DFT results

With GFN1-xTB (tight binding), we obtain for monoclinic ordered Ga1.5Al0.5O3 (space group Cm, no. 8) a mean atomic volume of 11 A^3/atom.

Calculations on rhombohedral ordered Ga0.4Al0.6As (space group R3m, no. 160) with DFT (PBE) yield a formation energy of -0.5 eV atom⁻¹.

With PET-OMAD-S (machine-learned potential), we obtain for tetragonal Al3Ga2In2As7 (space group I-4m2, no. 119) a mean atomic volume of 24 A^3/atom.

With PET-OMat-S (machine-learned potential), we obtain for cubic SnMn4N4 (space group P-43m, no. 215) a min. optical phonon freq. at Γ (imag. as negative) of 66.76 cm⁻¹.